First-principles data

Task: estimate the RPBE result for Cl substituting for Al at the (211) twin boundary in θ-CuAl2 (1.36 solute atoms per nm²) (remark: not checked against measurements; may include another fault beside the boundary).
Answer: segregation energy relative to the equivalent site in bulk CuAl2 (negative if bound), most stable site -0.69 eV